Relaxed structures from a DFT study of these cases:
- a Ge dangling bond (backed by two Si and one Ge) with N in place of the Ge near the interface of SiO2 on relaxed Si0.5Ge0.5(001)
- a Ge dangling bond (backed by two Si and one Ge) near the interface of SiO2 on relaxed Si0.5Ge0.5(001)

They can include metastable forms and reference structures, such as a clean host or a free molecule. Learned potentials proposed many of the starting structures, and made any amorphous part.

A periodic cell (Ge46H3NO72Si89, charge +2, net moment 2 μB), relaxed in r2SCAN:
211
Lattice="11.1006 0 0 0 11.1006 0 0.0499 0.6202 30.3851" pbc="T T T"
O 10.639 5.409 0.185
O 10.995 0.392 0.345
O 5.395 9.215 0.413
O 3.568 11.003 0.431
Ge 6.676 1.174 0.498
Ge 1.755 7.354 0.499
Si 4.732 4.8 0.703
Si 6.646 6.329 0.738
Si 0.987 1.52 0.801
Si 9.955 10.31 0.797
Si 9.567 4.434 0.902
Si 5.881 8.341 1.712
Si 2.761 0.367 1.809
Ge 5.682 2.955 1.916
Si 2.897 5.765 1.9
Ge 0.153 8.601 1.927
Si 8.261 0.199 2.054
Ge 10.988 3.039 2.165
Si 8.255 5.692 2.307
Ge 4.272 7.22 3.237
Ge 4.173 1.629 3.286
Si 1.488 4.41 3.31
Ge 9.78 7.213 3.344
Si 7.019 9.773 3.3
Si 1.575 9.946 3.291
Ge 9.618 1.583 3.491
Si 6.994 4.209 3.533
Ge 5.579 0.12 4.656
Ge 0.088 0.158 4.723
Si 2.834 3.031 4.715
Ge 5.567 5.732 4.742
Ge 0.079 5.759 4.735
Si 2.91 8.585 4.712
Si 8.414 8.562 4.774
Si 8.363 2.969 4.951
Ge 1.482 1.612 6.106
Si 4.166 4.381 6.131
Ge 7.048 7.119 6.118
Ge 1.51 7.181 6.09
Si 4.222 9.926 6.139
Si 9.775 9.919 6.138
Ge 6.971 1.501 6.165
Si 9.783 4.394 6.174
Si 2.842 0.193 7.513
Si 8.402 0.153 7.538
Ge 0.1 3.025 7.548
Ge 5.589 3.006 7.519
Si 2.826 5.757 7.513
Ge 0.088 8.567 7.531
Ge 5.66 8.568 7.532
Si 8.399 5.742 7.551
Ge 4.174 1.617 8.918
Ge 9.764 1.585 8.898
Si 1.482 4.425 8.923
Si 7.032 4.358 8.903
Ge 4.211 7.147 8.885
Ge 9.753 7.168 8.931
Si 1.502 9.925 8.915
Si 7.073 9.922 8.947
Si 8.41 3 10.277
Si 2.853 3.088 10.297
Ge 0.048 5.749 10.337
Ge 5.62 5.738 10.293
Si 2.854 8.539 10.296
Ge 0.098 11.292 10.313
Ge 5.624 11.303 10.285
Si 8.435 8.584 10.365
Si 4.218 9.916 11.637
Ge 7.051 1.615 11.673
Ge 1.489 1.691 11.657
Si 4.214 4.409 11.718
Si 9.731 4.359 11.687
Ge 1.51 7.129 11.735
Ge 7.013 7.169 11.692
Si 9.841 9.933 11.755
Si 2.928 0.282 12.937
Si 8.361 5.726 13.041
Ge 0.06 3.055 13.114
Ge 5.674 3.078 13.07
Ge 5.587 8.591 13.094
Si 8.404 11.292 13.053
Si 2.817 5.694 13.164
Ge 0.151 8.524 13.206
Ge 4.345 1.561 14.404
Ge 9.605 1.73 14.437
Si 7.095 9.883 14.424
Si 1.448 10.309 14.39
Si 6.934 4.542 14.506
Ge 9.761 7.002 14.469
Ge 4.091 7.249 14.53
Si 1.498 4.293 14.603
Si 8.298 3.163 15.815
Si 8.366 8.431 15.782
Ge 5.828 11.296 15.814
Ge 10.906 11.348 15.817
Si 2.85 2.727 15.853
N 2.503 10.251 15.92
Ge 0.08 5.704 16.006
Ge 5.469 5.845 15.986
Si 2.631 8.565 16.007
Si 1.914 0.609 16.787
Si 10.126 9.396 16.991
Si 7.202 1.62 17.157
Si 4.201 4.169 17.189
Si 0.761 7.708 17.205
Si 6.922 7.302 17.276
Ge 9.819 4.163 17.372
H 10.771 3.036 17.785
O 8.431 0.965 18.052
O 3.205 4.981 18.25
O 7.665 6.236 18.24
O 6.287 8.452 18.257
O 2.127 0.379 18.399
Si 5.523 2.61 18.401
O 9.742 9.839 18.529
O 4.445 1.431 18.758
O 1.032 7.557 18.821
Si 8.778 5.448 19.102
Si 8.84 11.007 19.213
O 2.211 2.792 19.333
Si 2.969 1.363 19.399
Si 2.331 4.384 19.49
O 0.851 5.021 19.455
O 9.851 6.523 19.677
Si 6.433 9.106 19.742
O 7.448 10.368 19.75
O 6.072 3.15 19.816
Si 0.353 6.512 19.866
O 4.948 9.56 20.231
O 9.739 0.649 20.345
O 8.05 4.754 20.367
O 6.995 8.011 20.813
O 3.096 0.921 20.928
Si 6.598 4.239 20.871
O 3.004 4.771 20.896
O 5.515 5.436 20.915
O 3.705 7.345 20.957
O 0.784 6.848 21.366
Si 4.057 5.848 21.473
Si 4.154 8.825 21.458
Si 10.332 11.356 21.816
O 2.869 9.664 21.949
O 9.949 9.8 21.982
O 0.836 11.466 22.014
Si 2.429 11.219 22.163
O 6.753 3.484 22.272
Si 6.737 7.987 22.424
O 5.254 8.626 22.656
O 9.591 1.143 22.935
Si 0.405 6.665 22.924
O 6.85 6.49 23.009
O 3.98 5.805 23.08
O 7.846 8.855 23.192
O 10.953 5.188 23.275
O 10.244 7.588 23.264
Si 9.448 8.968 23.263
O 3.005 0.601 23.596
Si 6.382 3.076 23.787
O 1.724 6.981 23.805
O 5.019 2.231 23.869
Si 9.114 1.836 24.316
O 7.531 2.092 24.325
Si 3.089 6.296 24.344
O 9.878 3.224 24.479
Si 7.066 5.885 24.502
O 6.283 4.466 24.63
Si 10.05 4.804 24.565
O 9.788 9.669 24.641
Si 3.939 1.357 24.689
O 8.639 5.586 24.668
O 2.79 4.996 25.237
O 3.901 7.377 25.224
O 3.035 2.397 25.53
O 9.452 0.942 25.612
O 6.498 6.979 25.567
O 4.634 11.459 25.779
O 10.869 5.167 25.905
Si 10.08 10.594 25.887
O 0.587 10.685 26.065
Si 3.149 3.823 26.267
Si 5.128 7.538 26.271
O 5.168 9.084 26.764
O 4.584 4.042 26.987
Si 4.448 10.505 27.089
O 9.434 9.942 27.224
O 2.857 10.334 27.341
O 2.11 3.85 27.48
Si 10.616 5.104 27.486
Si 1.372 10.921 27.458
O 4.892 6.61 27.58
O 1.272 1.383 27.806
O 9.118 5.63 27.832
O 10.774 3.587 28.084
Si 5.142 5.09 28.078
O 6.711 4.72 28.241
O 0.596 6.115 28.168
Si 1.132 2.897 28.306
O 5.016 11.128 28.507
Si 10.124 9.611 28.638
O 0.579 10.098 28.613
Si 7.971 5.431 28.942
O 10.163 8.051 29.008
O 4.432 4.972 29.539
Si 0.231 7.016 29.461
O 7.429 6.823 29.627
H 7.472 2.337 29.675
O 9.312 10.379 29.811
O 1.556 2.932 29.867
O 8.591 4.489 30.134
Si 5.071 11.274 30.136
H 2.829 8.98 30.371

A periodic cell (Ge46H3NO72Si89, charge +2), relaxed in HSE06:
211
Lattice="11.1006 0 0 0 11.1006 0 0.0499 0.6202 30.3851" pbc="T T T"
H 2.769 8.342 0.005
O 10.581 5.457 0.224
O 10.972 0.377 0.368
O 5.398 9.21 0.432
Ge 6.675 1.17 0.521
Ge 1.742 7.345 0.532
O 3.574 10.986 0.46
Si 4.727 4.81 0.736
Si 0.979 1.496 0.799
Si 6.636 6.327 0.777
Si 9.949 10.292 0.834
Si 9.548 4.444 0.946
Si 5.876 8.334 1.73
Si 2.744 0.362 1.816
Ge 5.676 2.95 1.925
Si 2.892 5.763 1.925
Ge 0.15 8.596 1.954
Si 8.254 0.184 2.07
Ge 10.998 3.036 2.15
Si 8.234 5.684 2.342
Ge 4.158 1.626 3.297
Si 1.483 4.403 3.329
Ge 4.267 7.22 3.259
Si 7.006 9.766 3.322
Si 1.577 9.945 3.317
Ge 9.769 7.211 3.369
Ge 9.618 1.585 3.492
Si 6.976 4.197 3.563
Ge 5.562 0.114 4.653
Ge 0.074 0.157 4.715
Si 2.826 3.028 4.719
Ge 0.068 5.749 4.734
Ge 5.555 5.716 4.746
Si 2.905 8.584 4.721
Si 8.408 8.56 4.781
Si 8.365 2.96 4.949
Ge 1.471 1.605 6.107
Si 4.149 4.378 6.143
Ge 7.039 7.111 6.121
Ge 1.498 7.175 6.095
Si 9.765 9.922 6.143
Ge 6.962 1.495 6.161
Si 9.774 4.391 6.184
Si 4.212 9.925 6.154
Si 2.825 0.188 7.508
Ge 0.096 3.024 7.539
Ge 5.586 3.002 7.502
Si 2.808 5.75 7.506
Si 8.39 5.736 7.545
Ge 0.076 8.566 7.519
Ge 5.659 8.566 7.522
Si 8.391 11.251 7.528
Ge 4.162 1.62 8.903
Ge 9.751 1.585 8.887
Si 1.471 4.425 8.922
Si 7.023 4.354 8.896
Ge 4.199 7.145 8.873
Ge 9.74 7.17 8.927
Si 1.484 9.921 8.914
Si 7.071 9.92 8.944
Si 8.409 3.005 10.259
Si 2.846 3.088 10.278
Ge 0.033 5.749 10.322
Ge 5.61 5.736 10.271
Si 2.84 8.534 10.277
Ge 0.078 11.29 10.302
Ge 5.612 11.3 10.257
Si 8.427 8.586 10.361
Ge 7.044 1.61 11.642
Ge 1.476 1.695 11.635
Si 4.207 9.913 11.61
Si 4.198 4.413 11.698
Si 9.722 4.359 11.678
Ge 1.505 7.123 11.723
Ge 7.003 7.161 11.681
Si 9.835 9.926 11.761
Si 2.908 0.268 12.896
Ge 5.699 3.106 13.026
Si 8.357 5.726 13.027
Si 8.401 11.311 13.038
Ge 0.059 3.059 13.096
Si 2.807 5.686 13.149
Ge 5.548 8.572 13.068
Ge 0.16 8.516 13.205
Ge 4.282 1.616 14.336
Ge 9.613 1.734 14.428
Si 7.101 9.825 14.389
Si 1.458 10.321 14.391
Si 6.927 4.557 14.496
Ge 9.759 7 14.461
Ge 4.071 7.234 14.525
Si 1.491 4.294 14.59
Ge 6.027 0.44 15.566
Si 8.308 3.184 15.788
Si 8.372 8.423 15.789
Ge 10.909 11.349 15.807
Si 2.83 2.732 15.857
N 2.536 10.258 15.916
Ge 0.071 5.697 15.994
Ge 5.466 5.849 15.979
Si 2.585 8.565 15.972
Si 1.914 0.602 16.782
Si 10.129 9.404 16.983
Si 7.242 1.666 17.202
Si 4.201 4.168 17.177
Si 0.738 7.703 17.199
Si 6.922 7.299 17.273
Ge 9.829 4.156 17.374
H 10.758 3.006 17.777
O 8.444 0.97 18.068
O 7.685 6.242 18.224
O 6.292 8.459 18.241
O 3.23 4.976 18.254
O 2.116 0.387 18.393
Si 5.498 2.603 18.398
O 9.75 9.848 18.518
O 4.442 1.398 18.7
O 1.006 7.546 18.811
Si 8.771 5.433 19.097
Si 8.855 11 19.228
O 2.25 2.797 19.324
Si 2.978 1.355 19.388
O 0.867 5.015 19.438
Si 2.349 4.388 19.492
O 9.849 6.484 19.691
Si 6.439 9.098 19.734
O 7.458 10.357 19.735
O 6.017 3.138 19.817
Si 0.352 6.494 19.868
O 4.956 9.554 20.214
O 8.02 4.713 20.325
O 9.747 0.639 20.358
O 6.993 7.999 20.794
O 3.137 0.925 20.911
Si 6.58 4.214 20.873
O 3.005 4.786 20.898
O 5.51 5.417 20.939
O 3.724 7.349 20.968
O 0.778 6.83 21.366
Si 4.059 5.852 21.494
Si 4.171 8.832 21.456
Si 10.372 11.385 21.83
O 2.895 9.683 21.94
O 10.004 9.837 22.034
O 0.878 11.502 21.98
Si 2.465 11.238 22.158
O 6.766 3.447 22.255
Si 6.752 7.991 22.411
O 5.277 8.644 22.641
O 9.655 1.197 22.935
Si 0.413 6.677 22.934
O 6.86 6.505 23.009
O 3.97 5.809 23.093
O 7.867 8.873 23.138
O 10.959 5.21 23.303
O 10.264 7.613 23.264
Si 9.461 8.985 23.281
O 3.032 0.62 23.587
Si 6.417 3.06 23.783
O 1.736 7.001 23.799
O 5.075 2.191 23.869
Si 9.166 1.859 24.328
O 7.583 2.102 24.318
Si 3.087 6.309 24.363
O 9.911 3.25 24.511
Si 7.069 5.888 24.5
O 6.301 4.46 24.598
Si 10.059 4.83 24.597
Si 3.966 1.362 24.697
O 8.64 5.596 24.662
O 9.719 9.648 24.689
O 3.907 7.386 25.233
O 2.778 5.019 25.255
O 3.079 2.436 25.499
O 9.505 0.949 25.605
O 6.489 6.974 25.559
O 4.624 11.463 25.799
O 10.852 5.209 25.94
Si 10.075 10.584 25.911
O 0.584 10.614 26.063
Si 3.155 3.841 26.278
Si 5.134 7.545 26.281
O 5.178 9.093 26.758
O 4.578 4.081 27.006
Si 4.446 10.502 27.109
O 9.42 9.986 27.26
O 2.856 10.314 27.341
Si 1.37 10.895 27.449
O 2.104 3.824 27.472
Si 10.604 5.09 27.521
O 4.909 6.629 27.592
O 1.265 1.368 27.733
O 9.107 5.606 27.871
O 10.767 3.555 28.057
Si 5.141 5.112 28.112
O 0.591 6.067 28.229
Si 1.121 2.863 28.283
O 6.702 4.724 28.278
O 5.004 11.116 28.527
O 0.577 10.114 28.624
Si 10.126 9.617 28.659
Si 7.965 5.422 28.989
O 10.185 8.048 28.962
Si 0.217 7.011 29.488
O 4.424 5.009 29.563
H 7.474 2.323 29.693
O 7.426 6.812 29.669
O 1.542 2.868 29.838
O 9.316 10.343 29.849
O 8.585 4.479 30.172
Si 5.07 11.266 30.161

A periodic cell (Ge46H3NO72Si89, charge +1, net moment 1 μB), relaxed in HSE06:
211
Lattice="11.1006 0 0 0 11.1006 0 0.0499 0.6202 30.3851" pbc="T T T"
O 10.573 5.457 0.209
O 10.977 0.377 0.36
O 5.399 9.208 0.427
Ge 6.676 1.171 0.522
Ge 1.741 7.343 0.534
O 3.573 10.987 0.454
Si 4.73 4.81 0.737
Si 0.982 1.496 0.8
Si 6.637 6.328 0.778
Si 9.954 10.293 0.835
Si 9.547 4.444 0.944
Si 5.878 8.336 1.73
Si 2.747 0.363 1.817
Ge 5.677 2.951 1.927
Si 2.895 5.763 1.926
Ge 0.152 8.597 1.957
Si 8.259 0.185 2.069
Ge 11.001 3.037 2.147
Si 8.237 5.685 2.342
Ge 4.162 1.624 3.3
Si 1.486 4.404 3.33
Ge 4.271 7.222 3.26
Si 7.011 9.768 3.321
Si 1.581 9.945 3.317
Ge 9.771 7.21 3.373
Ge 9.622 1.586 3.494
Si 6.98 4.198 3.564
Ge 5.569 0.115 4.655
Ge 0.079 0.159 4.719
Si 2.828 3.028 4.722
Ge 0.073 5.75 4.738
Si 2.91 8.587 4.722
Ge 5.56 5.718 4.75
Si 8.411 8.561 4.784
Si 8.368 2.961 4.951
Ge 1.475 1.607 6.114
Si 4.153 4.379 6.146
Ge 7.043 7.114 6.127
Ge 1.504 7.177 6.098
Si 9.769 9.923 6.147
Ge 6.967 1.497 6.167
Si 9.779 4.39 6.186
Si 4.22 9.926 6.154
Si 2.836 0.189 7.51
Ge 0.097 3.024 7.546
Ge 5.589 3.003 7.509
Si 8.395 5.736 7.548
Si 2.814 5.753 7.511
Ge 0.083 8.568 7.524
Ge 5.66 8.568 7.529
Si 8.396 11.253 7.534
Ge 4.167 1.619 8.914
Ge 9.758 1.584 8.898
Si 1.476 4.425 8.927
Si 7.029 4.355 8.902
Ge 4.205 7.146 8.883
Ge 9.745 7.169 8.929
Si 1.497 9.924 8.914
Si 7.073 9.921 8.95
Si 8.406 3 10.269
Si 2.85 3.091 10.288
Ge 0.04 5.749 10.327
Ge 5.615 5.735 10.28
Si 2.849 8.539 10.286
Ge 0.096 11.29 10.305
Ge 5.618 11.302 10.272
Si 8.435 8.588 10.361
Ge 1.487 1.694 11.648
Si 4.21 9.917 11.627
Ge 7.047 1.612 11.663
Si 4.213 4.407 11.711
Si 9.725 4.359 11.679
Ge 1.508 7.126 11.727
Ge 7.008 7.167 11.684
Si 9.845 9.932 11.754
Si 2.926 0.285 12.924
Si 8.355 5.724 13.028
Si 8.404 11.289 13.037
Ge 0.056 3.056 13.101
Ge 5.673 3.077 13.058
Si 2.816 5.69 13.149
Ge 5.581 8.594 13.08
Ge 0.156 8.52 13.204
Ge 4.341 1.563 14.395
Ge 9.593 1.735 14.421
Si 7.094 9.885 14.407
Si 1.442 10.325 14.378
Si 6.93 4.543 14.495
Ge 9.755 7.001 14.459
Ge 4.085 7.248 14.513
Si 1.496 4.293 14.588
Si 2.841 2.727 15.837
Si 8.289 3.161 15.804
Si 8.359 8.434 15.764
Ge 5.829 11.296 15.802
Ge 10.9 11.359 15.799
N 2.491 10.252 15.912
Ge 0.073 5.699 15.988
Ge 5.463 5.846 15.971
Si 2.592 8.567 15.967
Si 1.907 0.613 16.772
Si 10.121 9.403 16.964
Si 7.201 1.622 17.15
Si 4.195 4.164 17.17
Si 0.737 7.704 17.185
Ge 9.823 4.154 17.349
Si 6.925 7.299 17.257
H 10.769 3.026 17.777
O 8.415 0.977 18.071
O 3.217 4.974 18.249
O 7.685 6.24 18.212
O 6.293 8.441 18.249
O 2.115 0.396 18.387
Si 5.513 2.61 18.376
O 9.744 9.854 18.502
O 4.439 1.427 18.722
O 1.007 7.553 18.804
Si 8.778 5.432 19.077
Si 8.844 11.005 19.206
O 2.225 2.799 19.343
Si 2.973 1.366 19.38
Si 2.343 4.39 19.488
O 0.864 5.023 19.453
O 9.846 6.493 19.682
Si 6.443 9.093 19.729
O 7.465 10.347 19.747
O 6.028 3.155 19.801
Si 0.347 6.507 19.857
O 4.961 9.553 20.219
O 9.745 0.631 20.348
O 8.031 4.73 20.325
O 6.991 7.998 20.801
O 3.123 0.923 20.907
Si 6.59 4.222 20.854
O 3.008 4.787 20.894
O 5.518 5.425 20.943
O 3.722 7.35 20.973
O 0.766 6.85 21.36
Si 4.062 5.851 21.486
Si 4.173 8.833 21.455
Si 10.365 11.378 21.815
O 2.897 9.682 21.946
O 9.997 9.831 22.033
O 0.87 11.49 21.988
O 6.772 3.457 22.245
Si 2.46 11.237 22.15
Si 6.748 7.992 22.411
O 5.274 8.643 22.648
O 9.649 1.19 22.925
Si 0.411 6.684 22.926
O 6.858 6.507 23.014
O 3.972 5.806 23.09
O 7.861 8.87 23.149
O 10.959 5.215 23.298
O 10.265 7.616 23.281
Si 9.456 8.985 23.282
O 3.028 0.623 23.583
Si 6.418 3.062 23.766
O 1.735 7 23.793
O 5.075 2.192 23.859
Si 9.164 1.859 24.313
O 7.581 2.103 24.309
Si 3.087 6.308 24.353
O 9.909 3.251 24.495
Si 7.067 5.886 24.499
O 6.302 4.456 24.595
Si 10.058 4.831 24.589
Si 3.967 1.363 24.686
O 8.639 5.596 24.666
O 9.713 9.654 24.689
O 3.905 7.384 25.23
O 2.777 5.021 25.252
O 3.085 2.438 25.496
O 9.505 0.958 25.598
O 6.487 6.967 25.564
O 4.627 11.466 25.792
O 10.851 5.202 25.935
Si 10.074 10.594 25.906
O 0.584 10.621 26.056
Si 3.158 3.844 26.273
Si 5.131 7.544 26.278
O 5.177 9.094 26.751
O 4.58 4.086 27.002
Si 4.448 10.506 27.102
O 9.422 9.999 27.259
O 2.857 10.317 27.33
Si 1.372 10.9 27.442
O 2.108 3.825 27.469
Si 10.605 5.09 27.517
O 4.903 6.634 27.593
O 1.269 1.372 27.727
O 9.109 5.605 27.868
O 10.771 3.557 28.056
Si 5.141 5.117 28.111
O 0.592 6.07 28.221
Si 1.126 2.865 28.283
O 6.702 4.731 28.272
O 5.004 11.116 28.522
O 0.582 10.117 28.617
Si 10.131 9.622 28.655
O 10.19 8.052 28.947
Si 7.966 5.424 28.988
Si 0.219 7.013 29.483
O 4.426 5.008 29.561
H 7.469 2.32 29.687
O 7.429 6.815 29.667
O 1.548 2.867 29.835
O 9.322 10.343 29.847
O 8.583 4.477 30.169
Si 5.071 11.267 30.16
H 2.815 8.958 30.381

A periodic cell (Ge46H3NO72Si89), relaxed in HSE06:
211
Lattice="11.1006 0 0 0 11.1006 0 0.0499 0.6202 30.3851" pbc="T T T"
O 10.489 5.509 0.175
O 10.95 0.363 0.353
O 5.378 9.191 0.427
Ge 6.654 1.157 0.529
Ge 1.705 7.324 0.518
O 3.549 10.969 0.453
Si 4.71 4.8 0.736
Si 0.961 1.48 0.789
Si 6.623 6.313 0.775
Si 9.931 10.274 0.828
Si 9.528 4.447 0.934
Si 5.859 8.318 1.732
Si 2.72 0.345 1.816
Ge 5.649 2.936 1.928
Si 2.87 5.751 1.919
Ge 0.122 8.575 1.95
Si 8.239 0.166 2.069
Ge 10.989 3.036 2.128
Si 8.211 5.663 2.345
Ge 4.135 1.606 3.298
Si 1.468 4.389 3.331
Ge 4.248 7.206 3.258
Si 6.986 9.751 3.324
Si 1.55 9.922 3.309
Ge 9.746 7.191 3.374
Ge 9.609 1.577 3.482
Si 6.953 4.176 3.565
Ge 0.058 0.138 4.715
Ge 5.538 0.097 4.658
Si 2.806 3.007 4.726
Ge 0.049 5.731 4.74
Si 2.875 8.566 4.718
Ge 5.534 5.695 4.752
Si 8.386 8.54 4.787
Si 8.344 2.937 4.945
Ge 1.456 1.578 6.116
Ge 7.016 7.092 6.129
Ge 1.481 7.151 6.105
Si 4.171 9.912 6.149
Si 9.747 9.901 6.148
Ge 6.944 1.473 6.166
Si 4.134 4.353 6.153
Si 9.752 4.367 6.182
Si 2.807 0.171 7.541
Ge 0.068 2.989 7.532
Ge 5.57 2.974 7.519
Si 2.79 5.719 7.519
Ge 0.061 8.544 7.53
Ge 5.606 8.547 7.504
Si 8.366 11.227 7.534
Si 8.37 5.708 7.551
Ge 4.163 1.596 8.947
Ge 9.729 1.563 8.894
Si 7.008 4.325 8.916
Si 1.458 4.362 8.919
Ge 4.176 7.128 8.882
Ge 9.731 7.132 8.931
Si 1.452 9.906 8.943
Si 7.012 9.889 8.918
Si 2.823 3.047 10.322
Si 8.399 2.977 10.287
Ge 0.034 5.686 10.309
Ge 5.582 5.711 10.276
Si 2.827 8.52 10.295
Si 8.35 8.544 10.305
Ge 0.018 11.266 10.331
Ge 5.621 11.275 10.306
Si 4.2 9.891 11.649
Ge 1.458 1.627 11.679
Ge 7.064 1.595 11.711
Si 9.732 4.322 11.705
Si 4.17 4.424 11.726
Ge 1.472 7.079 11.694
Ge 7.004 7.107 11.681
Si 9.67 9.9 11.709
Ge 5.668 3.098 13.027
Ge 11.085 8.474 12.994
Si 2.844 11.279 12.972
Ge 0.074 3.03 13.136
Si 8.361 5.682 13.055
Ge 5.578 8.517 13.064
Si 2.813 5.737 13.203
Si 8.365 11.269 13.17
Si 1.405 9.9 14.224
Ge 4.276 1.611 14.291
Ge 9.752 7.018 14.443
Ge 9.789 1.597 14.535
Si 6.98 4.456 14.519
Si 6.965 9.833 14.497
Si 1.498 4.314 14.625
Ge 4.118 7.269 14.588
Si 8.327 3.013 15.826
Si 8.427 8.483 15.803
Si 2.821 8.956 15.827
Ge 0.208 11.216 15.808
Ge 5.411 11.175 15.804
Si 2.93 2.797 15.86
Ge 0.136 5.805 16.006
Ge 5.563 5.865 15.956
N 3.6 10.48 16.369
Si 2.378 0.597 16.829
Si 10.252 9.434 16.98
Si 7.065 1.483 17.119
Si 0.999 7.888 17.143
Si 4.283 4.237 17.187
Si 6.995 7.314 17.273
Ge 9.827 4.192 17.369
H 10.807 3.102 17.828
O 8.307 0.855 18.025
O 6.329 8.465 18.249
O 3.271 4.996 18.277
O 7.672 6.251 18.288
Si 5.592 2.696 18.398
O 2.211 0.503 18.476
O 9.799 9.852 18.515
O 1.156 7.671 18.787
O 4.487 1.642 18.968
Si 8.84 5.517 19.12
Si 8.855 10.976 19.189
O 2.162 2.884 19.43
O 0.9 5.154 19.444
Si 2.981 1.493 19.496
Si 2.352 4.469 19.503
O 9.914 6.649 19.581
O 6.398 3.263 19.677
Si 6.467 9.082 19.74
Si 0.411 6.657 19.802
O 7.523 10.298 19.82
O 4.994 9.574 20.232
O 9.756 0.664 20.304
O 8.168 4.923 20.483
O 6.971 7.963 20.814
Si 6.722 4.29 20.859
O 3.005 4.848 20.924
O 5.537 5.387 20.914
O 3.106 1.033 21.023
O 3.783 7.367 21.02
O 0.755 6.996 21.335
Si 4.114 5.856 21.5
Si 4.207 8.866 21.47
Si 10.354 11.394 21.774
O 2.926 9.714 21.947
O 9.922 9.861 21.993
O 0.856 11.446 22.012
O 6.795 3.463 22.234
Si 2.452 11.251 22.192
Si 6.743 7.978 22.42
O 5.302 8.695 22.675
O 9.664 1.228 22.884
Si 0.468 6.788 22.904
O 6.79 6.487 23.02
O 4.047 5.782 23.11
O 7.89 8.783 23.176
O 10.98 5.33 23.268
Si 9.463 9.042 23.289
O 10.408 7.768 23.396
O 3.013 0.608 23.642
O 1.826 7.034 23.738
Si 6.445 3.053 23.752
O 5.082 2.206 23.857
Si 9.183 1.912 24.26
O 7.584 2.055 24.288
O 9.836 3.356 24.342
Si 3.134 6.31 24.339
Si 10.06 4.915 24.532
Si 7.076 5.897 24.501
O 6.384 4.432 24.616
O 8.667 5.72 24.637
Si 3.98 1.377 24.696
O 9.616 9.832 24.651
O 2.761 5.037 25.241
O 3.93 7.378 25.245
O 3.098 2.458 25.497
O 9.629 1.107 25.584
O 6.499 6.958 25.588
O 4.652 11.494 25.811
O 10.841 5.178 25.913
Si 10.087 10.698 25.882
O 0.598 10.61 26.025
Si 3.152 3.867 26.266
Si 5.149 7.552 26.294
O 5.199 9.107 26.748
O 4.574 4.127 26.985
Si 4.461 10.513 27.102
O 9.426 10.112 27.237
O 2.868 10.306 27.304
Si 1.386 10.897 27.41
O 2.106 3.835 27.467
Si 10.588 5.066 27.493
O 4.916 6.66 27.622
O 1.292 1.373 27.68
O 9.09 5.575 27.85
O 10.765 3.532 28.026
Si 5.132 5.13 28.116
O 0.568 6.043 28.211
Si 1.126 2.855 28.261
O 6.686 4.719 28.278
O 4.995 11.113 28.531
Si 10.132 9.654 28.614
O 0.587 10.14 28.595
O 10.194 8.071 28.837
Si 7.958 5.407 28.985
Si 0.182 7.022 29.443
O 4.404 5.003 29.556
H 7.441 2.299 29.687
O 7.428 6.799 29.666
O 1.532 2.838 29.816
O 9.317 10.323 29.831
O 8.575 4.455 30.16
Si 5.053 11.254 30.171
H 2.781 8.94 30.367
